Computed values

crystal; space group; system; functional; result
Rb3RhH6; Fm-3m; -; PBEsol; static permittivity 8.3
Al1 La3 O1; Pm3̄m; -; HSE06; volume 25.5 Å³/atom
Br6 Cu1 Hf1 Li1; R3; strained +2.25% in shear between [11̄00] and [0001]; rVV10; calculated band gap 1.77 eV
Ca1 Hg1 Se2; R3̄m; -; PBEsol+D3(BJ); hole mass (harmonic mean over directions) 0.339 m_e